DFT-PBEsol run on B1 chromium nitride (remark: not the ground state) finished: total magnetic moment per atom = 1.19 Bohr magnetons per atom
DFT-PBE run on FeGe2 (iron digermanide) (Fmmm), at 5 GPa finished: total magnetic moment per atom = 0.00 Bohr magnetons per atom
DFT-r2SCAN run on N5TaTi2VZr (Imm2), -4.5% uniaxial strain along [001], other dimensions held finished: total magnetic moment per atom = 0.17 Bohr magnetons per atom
PBE+SOC run on L21 AlAu2Mn finished: total magnetic moment per atom = 0.95 Bohr magnetons per atom; vs observed: saturation moment per atom = 1.05 μB (L2_1)
DFT (LDA) run on HfSe6VZr, ultrathin sheet, +1% biaxial strain in its plane finished: total magnetic moment per atom = 0.21 Bohr magnetons per atom
BLYP run on Co3NiPt4 (Im-3m) finished: total magnetic moment per atom = 1.01 Bohr magnetons per atom
DFT-r2SCAN run on Li3NbNi4O8 (C2/m) finished: total magnetic moment per atom = 0.00 Bohr magnetons per atom
PBE+U run on Gd10RuAl3 (P63/mmc) finished: total magnetic moment per atom = 5.34 Bohr magnetons per atom
DFT-HSE06 run on CNTiW (P3m1), -3% uniaxial strain along [0001] finished: total magnetic moment per atom = 0.25 Bohr magnetons per atom
DFT-r2SCAN run on NbO4V (P21), spins alternating (001) planes finished: total magnetic moment per atom = 0.00 Bohr magnetons per atom
PBE+D3(BJ) run on ReS3SeW (P3m1) finished: total magnetic moment per atom = 0.09 Bohr magnetons per atom
DFT-PBE run on BiFeO3 (bismuth ferrite) (R3m) finished: total magnetic moment per atom = 0.62 Bohr magnetons per atom; vs observed: BiFeO3 (perovskite): saturation moment per atom = 0.01 μB (in a saturating field, 5 K, weak ferromagnetism of canted antiferromagnet, epitaxial film, SQUID magnetometry)
DFT-PBE run on Co5CuPt2 (P3m1) finished: total magnetic moment per atom = 1.11 Bohr magnetons per atom
r2SCAN+rVV10 run on Cu2FeGeSe4 (I-42m), on the lattice of Cu2FeSnSe4 finished: total magnetic moment per atom = 0.00 Bohr magnetons per atom
DFT-PBEsol run on CoMnSb4 (P2/m), -1% uniaxial strain along [100] finished: total magnetic moment per atom = 0.32 Bohr magnetons per atom
WC run on Fe9Ga2Ge (I4/mmm) finished: total magnetic moment per atom = 1.50 Bohr magnetons per atom
DFT-PBE run on Co4Fe7Ni3 (Pm), +2.25% shear strain between [001] and [010] finished: total magnetic moment per atom = 1.87 Bohr magnetons per atom
DFT-r2SCAN run on LiMn6O13Ti2 (R-3) finished: total magnetic moment per atom = 1.14 Bohr magnetons per atom
vdW-DF-cx run on Fe7N2Ni (P4/mmm) finished: total magnetic moment per atom = 1.77 Bohr magnetons per atom
DFT-r2SCAN run on CdCrMn6O12 (R-3) finished: total magnetic moment per atom = 1.30 Bohr magnetons per atom
DFT-PBEsol run on FeO6Sr2Ta (P4/mmm), +1.6% uniaxial strain along [100], other dimensions held finished: total magnetic moment per atom = 0.36 Bohr magnetons per atom
DFT-PBEsol run on CrNbS2O10 (P4), +1% uniaxial strain along [100] finished: total magnetic moment per atom = 0.19 Bohr magnetons per atom
DFT-PBEsol run on NbMoO5 (Amm2), +2.4% biaxial strain in the (001) plane, other dimensions held finished: total magnetic moment per atom = 0.09 Bohr magnetons per atom
rVV10 run on AsBrFe2 (P3m1), at 4 GPa finished: total magnetic moment per atom = 0.00 Bohr magnetons per atom